We ran AM05 on Ta4W (R-3m) (-4.5% uniaxial strain along [11-20]) and found that its average DOS within approximately ±0.2 eV of the Fermi level is 1.049 states/eV per atom. We ran HSE06 on tetragonal CaYS2 (P4/mmm, No. 123) and found that its average DOS within approximately ±0.2 eV of the Fermi level is 0.249 states/eV per atom and its Fermi-surface average of vF is 9.154 10⁵ m/s. When TaNb6Zn (Pm-3) is calculated with r2SCAN, the average DOS within approximately ±0.2 eV of the Fermi level is 1.081 states/eV per atom. When Hg2Be3S3Te2 (R3m) is calculated with PBEsol, the average DOS within approximately ±0.2 eV of the Fermi level is 0.113 states/eV per atom. We ran HSE06 on cubic PdSi (Pm-3m, No. 221) and found that its average DOS within approximately ±0.2 eV of the Fermi level is 0.268 states/eV per atom and its Fermi-surface average of vF is 11.05 10⁵ m/s. When tetragonal ZrPt8 (I4/mmm, No. 139) is calculated with WC, the average DOS within approximately ±0.2 eV of the Fermi level is 0.932 states/eV per atom. We ran r2SCAN on MgHgS2 (Pmmn) and found that its average DOS within approximately ±0.2 eV of the Fermi level is 0.060 states/eV per atom. We ran HSE06 on cubic NbIr2Al (Fm-3m, No. 225) and found that its average DOS within approximately ±0.2 eV of the Fermi level is 1.115 states/eV per atom and its Fermi-surface average of vF is 2.629 10⁵ m/s. We ran LAK on monoclinic IrAg2In3 (P2/m, No. 10) and found that its average DOS within approximately ±0.2 eV of the Fermi level is 0.380 states/eV per atom. When tetragonal Mg4Pd3In (P4/mmm, No. 123) is calculated with HSE06, the average DOS within approximately ±0.2 eV of the Fermi level is 0.254 states/eV per atom. When orthorhombic HfZrCo2Zn (Imm2, No. 44) (+0.75% uniaxial strain along [010]) is calculated with HSE12s, the average DOS within approximately ±0.2 eV of the Fermi level is 0.564 states/eV per atom, the E_strain is 0.528 meV per atom and the σ (uniaxial, tension positive) is 1.529 GPa. When tetragonal HfNi6Al (P4/mmm, No. 123) (on the lattice of HfNi6Sn) is calculated with HSE06, the average DOS within approximately ±0.2 eV of the Fermi level is 0.562 states/eV per atom. We ran r2SCAN+SOC on Sc4As3Se (Cmmm) and found that its average DOS within approximately ±0.2 eV of the Fermi level is 0.242 states/eV per atom. We ran LDA on NbCrN (P4/nmm) (-2% uniaxial strain along [001]) and found that its average DOS within approximately ±0.2 eV of the Fermi level is 0.390 states/eV per atom, its E_strain is 7.683 meV per atom and its σ (uniaxial, tension positive) is -11.33 GPa. When tetragonal ScTiP2 (P4/mmm, No. 123) is calculated with LDA, the average DOS within approximately ±0.2 eV of the Fermi level is 0.501 states/eV per atom and the Fermi-surface average of vF is 4.754 10⁵ m/s. When tetragonal TiIrRuSn (I-4m2, No. 119) is calculated with PBEsol, the average DOS within approximately ±0.2 eV of the Fermi level is 0.311 states/eV per atom, the Fermi-surface average of vF is 5.951 10⁵ m/s, the Voigt–Reuss–Hill shear modulus is 98.20 GPa, the Hill-averaged Young's modulus is 258.1 GPa, the C11 is 327.7 GPa and the C12 is 182.8 GPa. We ran HSEsol on tetragonal RhNi2Sn (P4/mmm, No. 123) and found that its average DOS within approximately ±0.2 eV of the Fermi level is 0.241 states/eV per atom, its spin polarisation near the Fermi level is -27.96 % and its largest local spin magnetic moment μ_spin is 0.657 μ_B. When CoGeSTe (Cm) is calculated with BLYP, the average DOS within approximately ±0.2 eV of the Fermi level is 0.550 states/eV per atom. When rhombohedral Nb2B (R3m, No. 160) is calculated with r2SCAN+SOC, the average DOS within approximately ±0.2 eV of the Fermi level is 0.669 states/eV per atom. When tetragonal HgGaS2 (I4/mcm, No. 140) (on the lattice of InGaS2) is calculated with mBEEF, the average DOS within approximately ±0.2 eV of the Fermi level is 0.319 states/eV per atom. When rhombohedral Ge9C (R3m, No. 160) (+1.6% uniaxial strain along [0001]) is calculated with r2SCAN+rVV10, the average DOS within approximately ±0.2 eV of the Fermi level is 0.064 states/eV per atom, the E_strain is 2.891 meV per atom and the σ (uniaxial, tension positive) is 2.790 GPa. We ran r2SCAN on LiMgLaPd2 (I-4m2) and found that its average DOS within approximately ±0.2 eV of the Fermi level is 0.462 states/eV per atom. We ran LDA on NaMgAgF6 (P312) (on the lattice of NaMgCuF6) (remark: doubtful: a missing or small moment may come from starting with too little spin, or none) and found that its average DOS within approximately ±0.2 eV of the Fermi level is 1.066 states/eV per atom. We ran HISS on tetragonal Zr2PtH2 (I4/mmm, No. 139) and found that its average DOS within approximately ±0.2 eV of the Fermi level is 0.528 states/eV per atom. When tetragonal Ti2Mo (I4/mmm, No. 139) is calculated with r2SCAN, the average DOS within approximately ±0.2 eV of the Fermi level is 1.535 states/eV per atom, the Fermi-surface average of vF is 2.753 10⁵ m/s, the intraband plasma frequency ωp (isotropic average) is 5.039 eV, the ab-plane unscreened plasma frequency is 5.484 eV, the intraband plasma frequency ωp (E ∥ c) is 4.004 eV and the ρ × λ (directional average) is 6.561 10⁻¹⁶ Ω m². We ran LDA on trigonal Hf2TiSe3Te3 (P3m1, No. 156) (+3% uniaxial strain along [11-20]) and found that its average DOS within approximately ±0.2 eV of the Fermi level is 0.289 states/eV per atom. When orthorhombic GeSi3C3Sn (Pmm2, No. 25) is calculated with LDA, the average DOS within approximately ±0.2 eV of the Fermi level is 0.180 states/eV per atom. We ran r2SCAN on Ti4GaPb (P-6m2) and found that its average DOS within approximately ±0.2 eV of the Fermi level is 0.925 states/eV per atom. When trigonal ordered GaP0.5Sb0.5 (P3m1, No. 156) (+0.5% uniaxial strain along [1-100]) is calculated with mBEEF, the average DOS within approximately ±0.2 eV of the Fermi level is 0.026 states/eV per atom. When Lu6In2O (Fm-3m) is calculated with PBEsol, the average DOS within approximately ±0.2 eV of the Fermi level is 0.847 states/eV per atom, the Voigt–Reuss–Hill shear modulus is 43.54 GPa, the Hill-averaged Young's modulus is 109.1 GPa, the C11 is 121.5 GPa, the C12 is 49.40 GPa and the C44 is 49.38 GPa. We ran rev-vdW-DF2 on TiNbSi2 (Immm) (on the lattice of TiVSi2) and found that its average DOS within approximately ±0.2 eV of the Fermi level is 0.477 states/eV per atom and its Fermi-surface average of vF is 5.545 10⁵ m/s. We ran GAM on orthorhombic TaRhAl (Imma, No. 74) (on the lattice of TaCuAl) and found that its average DOS within approximately ±0.2 eV of the Fermi level is 0.994 states/eV per atom.